Calculations on triclinic Hf12TeS3 in P1, #1 with SevenNet-l3i5 (machine-learned potential) (remark: doubtful) yield a ΔH_mix relative to Hf3Te (I-4) and Hf3S (I-4) of -2.725 meV per atom.